{"compound": "W-Ni-Ru compound WNiRu", "space_group": "Cmcm", "method": "r2SCAN meta-GGA", "volume per atom [Å^3/atom]": 13.5}
{"compound": "full-Heusler Co₂GeSc", "system": "double counting: fixed, bands: pbesol, kelvin: 600", "method": "PBEsol+DMFT at 600 K with a fixed double counting, paramagnetic", "band gap of the paramagnetic state from DMFT [eV]": 0.0, "m*/m_band (DMFT)": 1.91, "DMFT Sommerfeld coefficient per mole of formula units [mJ/(mol K²)]": 34.8, "largest long-lived local moment along one axis in paramagnetic DMFT [μ_B]": 0.45, "largest equal-time local moment along one axis in DMFT [μ_B]": 1.43}
{"compound": "strontium hafnium oxide (SrHf₇O₁₅)", "space_group": "P1̄", "method": "r2SCAN meta-GGA", "crystal density [g/cc]": 9.47, "energy relative to the most stable decomposition products [meV/atom]": 73, "cohesive energy [eV atom⁻¹]": 7.56}
{"compound": "As₂F₁₃FeH₃O", "space_group": "Pnma", "method": "derived from the RPA on the spins' coupling (on r²SCAN+U's orbitals)", "RPA stabilization energy of the lowest antiferro- or ferrimagnetic order over FM [meV per magnetic atom]": 15}
{"compound": "chromium nitride (Cr₇N)", "space_group": "P4/nmm", "method": "r2SCAN meta-GGA", "crystal density [g/cc]": 6.57, "energy relative to the most stable decomposition products [meV/atom]": 8, "cohesive energy [eV atom⁻¹]": 3.86, "Fermi-level density of states [per eV per atom]": 0.07}
{"compound": "Ti-Mo-Fe compound TiMo₄Fe₃", "space_group": "R3̄m", "method": "GGA-PBEsol", "crystal density [g/cc]": 9.16, "Fermi-level density of states [per eV per atom]": 0.91}
{"compound": "niobium vanadium oxide (Nb₃V₂O₈)", "space_group": "P1̄", "method": "HSE06 hybrid DFT", "calculated band-gap energy [eV]": 0.23}
{"compound": "In2AlO4", "space_group": "R-3m", "method": "r2SCAN meta-GGA", "total magnetic moment per atom [μB per atom]": 0.00}
{"compound": "Nb-Cu compound NbCu₄", "space_group": "Immm", "method": "r2SCAN meta-GGA", "calculated band-gap energy [eV]": 0.00}
{"compound": "tantalum carbide (Ta₃C)", "space_group": "Immm", "method": "r2SCAN meta-GGA", "volume per atom [Å^3/atom]": 15.2}
{"compound": "KBaZnInO4", "space_group": "I-4", "method": "r²SCANh", "volume per atom [Å^3/atom]": 16.5}
{"compound": "Cd₄CoMo₁₂O₄₈Zn₇", "space_group": "C2", "method": "HSE06 hybrid DFT", "calculated band-gap energy [eV]": 4.35}
{"compound": "Cd₂I₂Se", "space_group": "P3̄m1", "method": "r²SCAN+D4", "volume per atom [Å^3/atom]": 30.6}
{"compound": "copper cadmium oxide (Cu₂Cd₃O₅)", "space_group": "P2₁/c", "method": "r²SCAN+U", "heat of formation [eV atom⁻¹]": -1.11}
{"compound": "I₃O₂W₂", "space_group": "C2/m", "system": "spin-paired calculation", "method": "r²SCAN+rVV10", "volume per atom [Å^3/atom]": 26.4}
{"compound": "strontium scandium oxide (SrSc₂O₂)", "space_group": "I4/mmm", "method": "r2SCAN meta-GGA", "volume per atom [Å^3/atom]": 21.5}
{"compound": "Mg-V-Be compound MgVBe₂", "space_group": "P2/m", "method": "r2SCAN meta-GGA", "heat of formation [eV atom⁻¹]": 0.06}
{"compound": "palladium iridium sulfide (Pd₂Ir₂S₅)", "space_group": "P1", "method": "r²SCAN+rVV10", "heat of formation [eV atom⁻¹]": -0.40}
{"compound": "Ge3N4", "space_group": "P21/m", "method": "r2SCAN meta-GGA", "volume per atom [Å^3/atom]": 13.2}
{"compound": "LaPdCu2", "space_group": "Cmcm", "method": "the RPA on the bulk modulus (on r²SCAN's orbitals)", "RPA bulk modulus [GPa]": 90}
{"compound": "niobium cobalt carbide (Nb₂CoC₂)", "space_group": "I4/mmm", "method": "r2SCAN meta-GGA", "remark": "the magnetic order is undecided", "ferromagnetic stabilization energy relative to the lowest competing magnetic order [meV per magnetic atom]": -2}
{"compound": "Fe2F7", "space_group": "Imma", "method": "r²SCAN+U", "shear modulus μ [GPa]": 21, "Young's modulus [GPa]": 52}
{"compound": "AlCa₃O₁₂Ti₃Y", "space_group": "Pc", "system": "(101) face", "method": "r2SCAN meta-GGA", "surface formation energy [J m-2]": 1.39}
{"compound": "FeO3", "space_group": "Pm-3m", "system": "double counting: fixed, bands: pbesol, kelvin: 600", "method": "PBEsol+DMFT at 600 K with a fixed double counting", "proportion of states on the magnetic ions at the poorer edge of the DMFT band gap, defined as 0 if the gap is absent or set by a broad band [%]": 0.00, "site-averaged persistent magnetic moment μ_Fe in DMFT [μ_B]": 1.69}